Computed values

Task: estimate the DFT (r2SCAN) result for Ti4MnGa3 (space group I4/mcm) (no spin).
Answer: volume 15.1 Å³ per atom

Task: estimate the r2SCAN+rVV10 result for BaAu2Se2 (space group C2).
Answer: theoretical band gap 1.56 eV

Q: What does hybrid DFT (HSE06) give for copper gallium selenide (space group C222)?
A: The theoretical least direct gap is 1.23 eV and the density is 5.46 g/cm³.
Measurements on CuGaSe2 (I-42d) find a band gap of 1.63 eV. Measurements on CuGaSe2 (chalcopyrite, I-42d) find a density of 5.56 g/cm³.

Q: What does DFT (PBEsol) give for V6Ni16Si7 G-phase?
A: The volume is 11.2 Å³ per atom.

Q: What does r2SCAN+rVV10 give for RbTe (space group P-62m)?
A: The density is 3.79 g/cm³, the energy above competing phases is 31 meV/atom and the cohesive energy is 2.67 eV/atom.

Task: estimate the r2SCAN+rVV10 result for Cs2IrO3 (space group Immm).
Answer: density 6.61 g/cm³, energy above competing phases 45 meV/atom, cohesive energy 4.25 eV/atom and states at Fermi level 0.19 per eV per atom

Q: What does DFT (r2SCAN) give for ScMnB4 (space group P6/mmm)?
A: The formation energy is -0.64 eV per atom.

Task: estimate the hybrid DFT (HSE06) result for Ca3Br2F4 (space group I4/mmm).
Answer: theoretical least direct gap 6.35 eV, density 3.40 g/cm³ and energy above competing phases 1 meV/atom